1. CuBaSi(11-20) surface (space group P-6m2), 6.2 Å film: r2SCAN+SOC WF 2.7 eV
2. ScYSb(1 0 0) surface (space group P4/nmm), 8.6 Å film: HSE03 WF 3.5 eV
3. hcp Ag(10-11) surface, 6.6 Å film: HSE06 hybrid DFT WF 4.3 eV [measured: Ag (Fm-3m): work function = 4.7 eV (photoelectric)]
4. CuAg9(1 0 1) surface (space group P4/mmm), 11.3 Å film: DFT (PBEsol) WF 4.3 eV